Calculations on the (100) facet of Al1 As3 In4 P2 (C2) (14.0 Å thin film) with PBEsol yield a mean distance to the nearest neighbour of 2.512 Å, a distance between the film's outermost nuclei of 13.89 Å and a shortest distance between two atoms of 2.377 Å.
Calculations on the (11-20) surface of AgInTe2 (R3m) (4.6 Å film) with PBE+D3(BJ) yield a calculated smallest direct gap of 1.622 eV. Measurements on bulk AgInTe2 (I-42d) find a smallest direct gap of 1.12 eV (300 K, absorption).
With PET-MAD-S 1.6 (machine-learned potential), we obtain for the (11-20) facet of Al4 As2 P1 Sb1 (P3m1) (6.1 Å thin film) a surface energy of 0.71 J/m².
With PBE+rVV10L, we obtain for the (001) surface of Tc (Fm-3m) (11.6 Å film) a work function of 4.61 eV. In experiments on Tc (P63/mmc), the work function is 4.58 eV (polycrystal).
With PBE+D4, we obtain for the (010) facet of bismuth antimonate (Cmmm) (3.7 Å thin film) an ionization energy of 6.36 eV.
With PBE+D3(BJ), we obtain for the (10-10) surface of wurtzite GeC (P63mc) (14.1 Å film, hydrogen-capped) an electron affinity of 1.84 eV.
With PET-MAD-S 1.6 (machine-learned potential), we obtain for C6 Hf1 Sn5 (P31m) a formation energy of 0.55 eV per atom.
With PBE, we obtain for a neutral cadmium-on-tellurium antisite defect in ordered CdSe0.5Te0.5 (P-4m2) (simulation box of 32 atoms) a mean outward shift of the defect site's first shell of neighbours of -0.115 Å and a largest shift of a host atom of 0.745 Å.
Calculations on the (11-20) facet of ordered Cd0.5Zn0.5O (R3m) (3.4 Å thin film) with PBE yield an electron affinity of 3.95 eV.
With PBEsol, we obtain for the (11-20) facet of lithium metaantimonate (R-3) (10.4 Å thin film) an ionization energy of 7.30 eV.
With SevenNet-l3i5+D3(BJ) (machine-learned potential), we obtain for iodine at the tellurium position in ordered Mg0.75Zn0.25Te (P-43m) (1 in every 16 substituted) a substitution energy of -0.33 eV.
With rSCAN, we obtain for B6N3AsP2 (Cm) a density of states within about 0.4 eV of the Fermi level of 0.028 states/eV per atom.
With r²SCAN, we obtain for the (100) facet of Ag1 Te2 Y1 (P-42_1m) (13.8 Å thin film) (remark: doubtful: it includes the strain energy of another functional's geometry) a surface energy of 0.44 J/m².
With SevenNet-l3i5 (machine-learned potential), we obtain for a neutral fluorine interstitial defect in B20 ruthenium monosilicide (Si-rich case, periodic cell with 32 atoms) a formation energy of 1.03 eV.
Calculations on copper at the calcium position (site 3 of 3) in rhombohedral alite (C3S) (1 in every 9 substituted) with revPBE+D3(BJ) yield a net spin moment of the cell of 1 μB and a largest spin moment on one atom of 0.519 μB.
Calculations on a neutral Mn-on-Ni antisite in Mn2NiO3 (P-3m1) (48-atom cell) with PBE yield a mean outward shift of the defect site's first shell of neighbours of 0.029 Å and a largest shift of a host atom of 0.062 Å.